Al(CH3CH(CH2)CH3)2I adsorbed on Al/Cu-terminated η2-CuAl(001) (axes b < c < a)
functional: rev-vdW-DF2
minimum adsorbate–surface Al–Cu distance: 2.36 Å
shortest Al(adsorbate)–Al(surface) bond length: 2.71 Å
minimum adsorbate–surface C–Al distance: 2.15 Å
minimum adsorbate–surface I–Al distance: 2.81 Å
largest Al-C bond length inside the adsorbate: 2.35 Å
length of the longest C-C bond within the adsorbed species: 1.55 Å